Calculated properties

ωB97M(2)//PBE0-D3(BJ) predicts that the gas-phase reaction CHCCHCCCHCHO → CHCCHCCCH + HCO (remark: not checked against measurements) has a heat of reaction, ΔH, at 298 K of 336.5 kJ/mol. HSE gives interstitial Ni in wurtzite GaN (space group P63mc) (net spin 1 μB at charge +1 and 0 μB at charge 0) (remark: such values missed their lab check) a luminescence band width at 0 K for capture of a hole by the defect with charge 0 of 0.35 eV.